Calculated properties

| Formula | Symmetry | System | Method | Remark | Result |
|---|---|---|---|---|---|
| Cd2 In1 K1 Se3 Te1 | Cm | - | DFT-HSE06 | - | max. Γ phonon freq. (computed cell) 209.2 cm^-1 |
| Ba1 Ca1 Ge2 O6 | Fm-3m | - | DFT-r2SCAN | - | computed VBM–CBM gap 0.7 eV |
| Ag2 Ge1 Te4 Zn1 | I-42m | - | DFT (LDA) | - | lowest ω_opt(Γ) (< 0 if imaginary) 34.52 cm^-1 |
| scandium indium lead bromide ScInPbBr6 | P312 | - | PET-OMat-S (machine-learned potential) | - | volume per atom 38 Å³ per atom |
| Mg1 O6 Si2 Zn1 | I222 | - | HSE12s | doubtful: it includes the strain energy of another functional's geometry | ZnSiO3–MgSiO3 mixing energy (Ibam endmembers as reference) -3.611 meV per atom |
| rubidium gold iodide Rb2AuI | Cmcm | - | DFT-HSE06 | - | volume per atom 45 Å³ per atom |
| F3 Na3 O3 Te1 | R3 | - | DFT-HSE06 | - | volume per atom 14 Å³ per atom |
| magnesium zinc selenide MgZnSe2 | I-42d | - | DFT (LDA) | - | m_e* 0.14 m_0 |
| intermetallic Pd2NiSn | P4/mmm | - | DFT-PBEsol | - | lowest ω_opt(Γ) (< 0 if imaginary) 114.8 cm^-1 |
| potassium sodium bismuth bromide KNa2BiBr6 | R3 | - | DFT-HSE06 | - | lowest ω_opt(Γ) (< 0 if imaginary) 42.99 cm^-1 |
| BaSi2 | P6/mmm | -2% biaxial strain in the (11-20) plane | DFT-r2SCAN | - | DOS near E_F (about ±0.2 eV) 0.562 states/eV per atom; average Fermi velocity 5.781 10⁵ m/s; strain energy 4.457 meV per atom; average in-plane stress (tensile positive) -2.040 GPa |
| intermetallic Ti3Pt | Pm-3n | shear strain of +1.5% between the [001] and [110] directions | BLYP | - | DOS near E_F (about ±0.2 eV) 1.386 states/eV per atom; strain energy 0.410 meV per atom; shear component of the stress tensor 0.582 GPa |
| intermetallic Mg4RhPd2Au | R-3m | -2% [0001] uniaxial strain | PET-MAD-S 1.6 (machine-learned potential) | - | lowest ω_opt(Γ) (< 0 if imaginary) 74.95 cm^-1 |
| scandium thallium indium sulfide Sc6Tl2InS3 | C2/m | - | MACE-MPA-0 (machine-learned potential) | - | lowest ω_opt(Γ) (< 0 if imaginary) 57.19 cm^-1 |
| As1 Ga2 In1 P2 | P1 | - | DFT-r2SCAN | - | volume per atom 23 Å³ per atom |
| intermetallic CaRhAl | P-62m | - | HISS | - | computed VBM–CBM gap 0.0 eV |